First-principles data

compound & space group & theory & mean atomic volume [Å3/atom] \\
\hline
N$_6$Ti$_3$W & P2/m, No. 10 & r2SCAN meta-GGA & 12 \\